otherwise H-covered Ge(110), reaction GeH3Cl(g) → GeH3* + Cl* (dissociative adsorption) at two bonded surface atoms (bare Ge and bare Ge), 1.36 nm² cell; rev-vdW-DF2//r²SCAN+rVV10 (remark: r2SCAN+rVV10 missed its lab check on barriers); activation barrier (from the adsorbed state): 0.42 eV; transition-state energy (relative to the separated reactants): 0.04 eV; reverse barrier: 1.65 eV; overall barrier (largest rise from any state to a later one): 0.42 eV
α-quartz SiO2(0001) with 9.7 OH per nm², all in geminal Si(OH)2 pairs, etch step (*O)2Si(OH)2 + HCl(g) + H2O(g) → (*O)2SiCl(OH) + H2O(g) + H2O(g) (HCl replacing OH, with H2O as the proton's relay), in-plane supercell area: 1.44 nm2; r²SCAN+rVV10 (remark: this method missed its lab check on barriers; a higher saddle may lie on the way; the saddle covers only a later part of the step); activation barrier (from the adsorbed state): 1.19 eV; transition-state energy (relative to the separated reactants): 0.20 eV; overall barrier (largest rise from any state to a later one, desorption included): 1.47 eV